Simulation summary

The point defect H_i in rhombohedral TeS2 (tellurium disulfide) (space group R-3m) was studied in r²SCAN+rVV10, against HSE06's band edges, where its formation energy of interstitial H⁺ with the Fermi level at the valence band maximum equals -0.41 eV.
Within r²SCAN+rVV10, against HSE06's band edges, the point defect H_i in rhombohedral CdIn4As4S (space group R3m) is found to have a formation energy of interstitial H⁺ with the Fermi level at the valence band maximum of 1.02 eV.
The point defect H_i in monoclinic SnTaO3 (space group C2) was studied in r²SCAN, against HSE06's band edges, where its formation energy of interstitial H⁺ with the Fermi level at the valence band maximum equals -0.03 eV.
The point defect H_i in orthorhombic BaErAuSe3 (space group Cmcm) was studied in the study of a defect (r²SCAN+rVV10, against HSE06's band edges), where its formation energy of interstitial H⁺ with the Fermi level at the valence band maximum equals 1.04 eV and its ΔE_f of the defect at midgap under optimal growth conditions for its formation equals 2.00 eV.